Simulation summary

amorphous SiO2 with 4.1 OH per nm², reaction O-H* + MoCl5 → O-MoCl4* + HCl at a full inhibitor layer of bis(dimethylamino)dimethylsilane (bound by SiMe2(NMe2)2 + H* → SiC4H12N* + C2H7N; 2.1 per nm²), 1.45 nm² cell, gas at 10 Pa
functional: transition-state theory on HSE06-D3(BJ)//r2SCAN+rVV10
remark: not checked against measurements; its electronic state is in doubt; one patch of a glass that a learned potential made; the slab has a lower form; with estimated vibrations
Arrhenius activation energy at 400 °C, relative to the adsorbed state: 1.31 eV
common logarithm of the forward reaction rate coefficient (per second, from the adsorbed state) at 400 °C: 3.4
log10 of the reverse rate constant in s⁻¹ at 400 °C: 10.2
log10 of the reaction probability per impingement at T = 400 °C: -8.0